Computed values

compound; space group; case; method; remark; result
amorphous SiO2 with 4.1 OH per nm²; -; "methoxo(methyl)bis(methylcyclopentadienyl)hafnium adsorbed on a full inhibitor layer of trimethoxy(propyl)silane (bound by Si(nPr)(OMe)3 + H* → SiC5H13O2* + CH4O; 2.8 per nm²), 1.45 nm² cell"; optB88-vdW//r²SCAN+rVV10; "not checked against measurements; one patch of a glass that a learned potential made; the slab has a lower form"; molecular adsorption energy (negative if bound) -1.00 eV
Cu; No. 225; Co dissolved; RPBE on r²SCAN geometries; the same calculation in r2SCAN missed its lab check on differences between solutes; equilibrium activation energy of diffusion by vacancies, from its most stable site 1.75 eV
NH3 adsorbed on the Co/Si termination of CoSi2(110); -; -; optB88-vdW//rev-vdW-DF2; the same calculation in rev-vdW-DF2 missed its lab check on binding energies; "harmonic free energy of adsorption at 10 Pa (200 °C) 0.09 eV; harmonic free energy of adsorption at 10 Pa (300 °C) 0.31 eV; harmonic free energy of adsorption at 10 Pa (400 °C) 0.53 eV"
asymmetric 33.6° grain boundary (-2 -13 5)/(-3 -3 2) (Σ33) in CsCl-type ScAl; -; -; r²SCAN; "a lower structure may exist; may depend on the cell's size"; "excess volume per area 0.34 Å; shortest Al-Al distance 2.58 Å; shortest Al-Sc distance 2.78 Å; shortest Sc-Sc distance 2.93 Å"
Ru(0001)/amorphous HfO2/Ru(0001) stack; -; "Hf atom (bonded to 5 O at 2.03 to 2.15 Å and 3 Ru at 3.05 to 3.57 Å; 2.8 Å into the amorphous HfO2 from the electrode's outer plane) in a stack"; LAK ΔSCF on r²SCAN geometries; "atoms' shifts narrowly missed their lab check; one small model of the interface; the stack has a lower, rebuilt form; the oxide's binding energies are probably too high"; difference of the Hf 4f binding energy from that of gaseous HfF4 (the solid's counted from the Fermi level, and the gas's from the vacuum level) -9.06 eV
aqueous F⁻ attack on cluster-modeled low-k organosilicate (Si(CH3)3-OSiH3) with Si-O bond rupture; -; with 3 extra explicit water molecules and 1 M etchant, via an associative route; ωB97M-V/SMD//B3LYP-D4; this method missed its lab check; "electronic energy of the reactant complex relative to the separated reactants -27.7 kJ/mol; electronic energy of the first transition state relative to the separated reactants (Si-F forms) 16.1 kJ/mol; electronic energy of the intermediate relative to the separated reactants (adduct) 3.9 kJ/mol; electronic energy of the second transition state relative to the separated reactants (Si-O breaks) 8.8 kJ/mol; electronic energy of the product complex relative to the separated reactants -3.0 kJ/mol"
zinc-blende AlAs; No. 216; gallium-for-aluminum substitution, neutral, defect concentration 1 × 10²⁰ cm⁻³; PBEsol (partly with r²SCAN force constants) + T-matrix and Boltzmann transport; the same calculation in r2SCAN missed its lab check; "lattice thermal conductivity at 300 K (free paths limited by boundaries to 20 nm) 7.42 W/(m K); lattice thermal conductivity at 300 K (free paths limited by boundaries to 100 nm) 17.1 W/(m K); lattice thermal conductivity at 300 K (free paths limited by boundaries to 1000 nm) 33.5 W/(m K)"
Ru(10-10) (clean surface); -; reaction MoO2Cl2 → MoO2Cl* + Cl*, in-plane cell area 0.92 nm²; r²SCAN+rVV10; "not checked against measurements; r2SCAN+rVV10's magnetism here may be an artefact; the path is probably at a poor site"; reaction energy (from the separated reactants to the adsorbed products) -4.47 eV
ruthenium interstitial in amorphous SiOCN with 11% hydrogen; -; charge state -1, averaged over the lowest-energy site in each cell; r²SCAN; "this method missed its lab check; the glass is a bond-switching model"; distance from Ru to its nearest atom 1.88 Å
amorphous indium zinc oxide with an atomic In:Zn ratio of 1:2; -; O atom (bonded to 2 In and 1 Zn at 1.92 to 2.08 Å), defect-free, melt-quenched sample 2; HSE06 on r²SCAN geometries; "such values missed their lab check; a learned potential made the glass"; quadrupole coupling C_Q of ¹⁷O 4.07 MHz
amorphous In-Ga-Zn oxide (In:Ga:Zn = 5:1:3); -; "Zn atom (bonded to 5 O; 3.30 Å from the defect) at interstitial H (charge +1; as a hydroxyl; nearest metals Zn at 2.3 Å, In at 2.6 Å, In at 2.7 Å, In at 2.7 Å and Zn at 3.0 Å)"; r²SCAN; "such values missed their lab check; a learned potential made the glass"; "quadrupole coupling C_Q of ⁶⁷Zn 16.7 MHz; field-gradient asymmetry η 0.66"
amorphous 3:1:2 indium-gallium-zinc oxide; -; O atom (bonded to 3 In and 1 Zn at 2.10 to 2.49 Å), defect-free, melt-quenched sample 3; r²SCAN with semicore states; "such values missed their lab check; a learned potential made the glass"; quadrupole coupling C_Q of ¹⁷O 3.80 MHz
the gas-phase dissociation GaFCl⁺ → GaF⁺ + Cl; -; -; ωB97M-V//ωB97X-D3(BJ); not checked against measurements; dissociation energy at 0 K 3.79 eV
Pca2_1 ZrO2:Y with 6.25% Y on the cation sublattice and 1.56% compensating plus 3.12% uncompensated V_O on the O sublattice; -; zero pressure, single Zr30Y2O61 SQS realization, uniform (no nucleation or domain walls) switching via Pbcm with through-plane O displacement past the cations; GGA-PBEsol; not checked against measurements; "switching barrier 124.5 meV per formula unit; energy of the reversed state relative to the start, with the dopants left in place 18.5 meV per formula unit; spontaneous polarization (half the charge switched along c) 66.7 μC/cm²"
gaseous FeCl(CO)2; -; name: dicarbonylchloroiron; ωB97M-V//ωB97X-D3(BJ); "not checked against measurements; a ground state's spin is unsure; spin-contaminated"; vertical electron affinity 1.40 eV
gas-phase reaction TiI4 + CH3OH → Ti(CH3O)I3 + HI; -; -; transition-state theory with Eckart tunneling on ωB97M-V//ωB97X-D3(BJ); this method missed its lab check on rates; "log10 of the rate constant in cm³ molecule⁻¹ s⁻¹ (100 °C, high-pressure limit) -16.2; log10 of the rate constant in cm³ molecule⁻¹ s⁻¹ (200 °C, high-pressure limit) -15.5; log10 of the rate constant in cm³ molecule⁻¹ s⁻¹ (300 °C, high-pressure limit) -15.0; log10 of the rate constant in cm³ molecule⁻¹ s⁻¹ (400 °C, high-pressure limit) -14.6"